Calculated properties

GeN₄Ta₅ (P6̄m2, #187)
functional: r2SCAN
cell volume per atom: 12 Å³ per atom

N₃YZr₂ (P3̄m1, #164)
functional: PBEsol
mass density: 6.93 g/cc
E_compound − E_competing phases: 31 meV per atom
D(E_F): 0.25 per eV per atom

KLaCu2B2Se6 (P-3)
functional: HSE06
cell volume per atom: 28 Å³ per atom

lead metaniobate (C2/c, #15), (1 1 1̄) surface plane
functional: r2SCAN
surface energy σ: 0.7 J m⁻²

AlO₉SrTaTh₂ (P2₁, #4)
functional: r²SCAN with the gap of HSE06, with independent particles
largest principal refractive index in the long-wavelength limit: 2.11
single-oscillator energy E_0: 9.8 eV

Ag₂CdSSe₃Sn (Cm, #8)
functional: HSE06
theoretical smallest direct gap: 0.82 eV

CdGe₂I₂Te₂ (P3̄m1, #164)
functional: a learned potential, harmonic, on a structure that the potential relaxed and DFT didn't
lowest Γ-point optical phonon frequency from a machine-learned potential (negative if imaginary): 17 cm-1
highest Γ-point phonon frequency without LO-TO splitting (machine-learning potential): 210 cm-1
lowest phonon frequency at cell-doubling wavevectors from a machine-learning potential (negative if imaginary): 12 cm-1
frequency of the most unstable phonon mode with a machine-learned interatomic potential (negative, or 0 if all modes are stable): 0 cm-1
MLIP maximum phonon frequency: 212 cm-1
MLIP-predicted mean phonon wavenumber: 102 cm-1

CdTi2O5 (Cmcm)
functional: r2SCAN
bulk modulus B_0: 173 GPa

GeO₆Sr₂Ti (Fm3̄m, #225)
functional: PBE0, of the electrons alone, at long wavelengths
birefringence magnitude: 0.000
optical refractive index: 2.090

NiO₄Sr₃ (Pnma, #62)
functional: HSE06
theoretical smallest direct gap: 3.75 eV
bandgap calculated with spin–orbit coupling (SOC): 3.73 eV

BiCuO₂ (P2₁/m, #11)
functional: r²SCAN+rVV10
cell volume per atom: 16 Å³ per atom

NaBi3 (Pmmm)
functional: r2SCAN
mass density: 8.49 g/cc
E_compound − E_competing phases: 55 meV per atom
cohesive energy of the solid: 2.12 eV/atom
D(E_F): 0.39 per eV per atom

cubic Hf3N4 (I-43d)
functional: HSE06
ΔH_f: -1.6 eV/atom

Cu3Hg2Ga3Ge4Te16 (P2)
functional: r2SCAN
a-axis lattice thermal conductivity at 300 K (r2SCAN, phonon BTE): 1.44 W/(m K)
phonon thermal conductivity along b at 300 K from r²SCAN Boltzmann transport calculations: 0.67 W/(m K)
c-axis κ_lat at 300 K from first-principles Boltzmann transport (r²SCAN): 1.46 W/(m K)
mean free path above which phonons carry half of the heat at 300 K (Boltzmann transport, r²SCAN): 41.1 nm
κ_L (avg., isotopically pure, 300 K, r2SCAN-BTE): 1.21 W/(m K)
r2SCAN BTE 4ph share of heat-carrying phonon scattering at T = 300 K: 15.3 %

BaPdS2 (Cmcm), (010) surface
functional: r²SCAN+rVV10
surface energy σ: 0.6 J m⁻²

B₂C₃Hf₃Ti (P3m1, #156)
functional: r2SCAN
mass density: 10.58 g/cc
E_compound − E_competing phases: 76 meV per atom
cohesive energy of the solid: 7.60 eV/atom
D(E_F): 0.19 per eV per atom

Al₂N₄SiZn (P2₁, #4)
functional: r2SCAN
magnetic moment per atom: 0.0 μB/atom

TiO2 (P321)
functional: HSE06
theoretical electronic band gap: 4.1 eV
lab value: TiO2 (phase not stated): band gap 3.22 eV

Ga₂O₉Tb₄ (P2₁/c, #14), (0 0 1) surface plane
functional: r2SCAN
surface energy σ: 1.3 J m⁻²

Rb3C6F2 (P-3m1)
functional: r2SCAN
ΔR between polarizations at 633 nm: 79 points
imaginary part of the interband dielectric function averaged over 800–2500 nm: 0.7
average C_abs/V of a small sphere in water (λ = 700–1350 nm): 43.9 μm² per μm³
average C_abs/V of a small sphere in water (λ = 400–700 nm): 5.8 μm² per μm³

Zn2AsP (Pca21)
functional: HSE06
theoretical smallest direct gap: 1.59 eV
mass density: 5.30 g/cc
E_compound − E_competing phases: 53 meV per atom

LaZnO (R-3m)
functional: r2SCAN
ratio of the second-largest to the largest principal plasma energy: 1
flat-surface absorptance averaged over the solar spectrum: 51 %
light transmittance τ_v of a layer of thickness 10 nm under daylight illumination: 55 %
−Re(ε)/Im(ε) at a wavelength of 633 nm: 0.00
633 nm reflectivity: 49 %
ΔR between polarizations at 633 nm: 21 points

B₃Ir₂ (P6₃/mmc, #194), (101̄0) surface plane
functional: r2SCAN
work function φ: 5.2 eV

chalcopyrite Ga₀.₅Al₀.₅P, temperature: 300
functional: Boltzmann equation in r²SCAN
avg. lattice thermal conductivity (LTC) at 300 K with the r2SCAN meta-GGA: 45.6 W/(m K)
r2SCAN BTE phonon thermal conductivity κ_ph in the direction of poorest heat conduction at 300 K: 45.02 W/(m K)
max-to-min anisotropy ratio of the phonon thermal conductivity at 300 K from r²SCAN BTE calculations: 1.04
mean relative phonon linewidth at 300 K (BTE, r2SCAN): 0.46 %
relative coherence contribution to the lattice thermal conductivity at 300 K (BTE, r2SCAN): 0.51 %